First-principles data

[r2SCAN+rVV10] monoclinic C13H23BrO (No. 4): d_NN(H–O) = 0.97 angstrom, d_NN(C–H) = 1.09 angstrom, d_NN(C–O) = 1.43 angstrom, C–C nearest-neighbor distance = 1.51 angstrom, d_NN(C–Br) = 2.02 angstrom
[DFT-r2SCAN] monoclinic Sr3Pd2Si4 (No. 12): d_NN(Pd–Si) = 2.37 angstrom, Si–Si nearest-neighbor distance = 2.38 angstrom, d_NN(Sr–Si) = 3.30 angstrom
[r2SCAN+rVV10] monoclinic FrCu2Cl6 (No. 12): d_NN(Cu–Cl) = 2.18 angstrom, d_NN(Fr–Cl) = 3.55 angstrom
[DFT-r2SCAN] RhTeS2 (R-3m): d_NN(Rh–S) = 2.38 angstrom, d_NN(Te–S) = 2.66 angstrom
[DFT-r2SCAN] tetragonal Mn2Co4Zn2C (No. 139): d_NN(Co–C) = 1.91 angstrom, d_NN(Mn–C) = 1.93 angstrom, d_NN(Co–Zn) = 2.58 angstrom
[DFT-r2SCAN] LaAu (Cmcm): Au–Au nearest-neighbor distance = 3.14 angstrom, d_NN(La–Au) = 3.17 angstrom
[r2SCAN+rVV10] monoclinic C4H4BrCuO4PS (No. 14): d_NN(H–O) = 0.97 angstrom, d_NN(H–C) = 1.08 angstrom, C–C nearest-neighbor distance = 1.36 angstrom, d_NN(P–O) = 1.52 angstrom, d_NN(C–S) = 1.71 angstrom, d_NN(Cu–O) = 1.89 angstrom
[DFT-r2SCAN] monoclinic InCr5Se8 (No. 12): d_NN(Cr–Se) = 2.49 angstrom, d_NN(In–Se) = 3.44 angstrom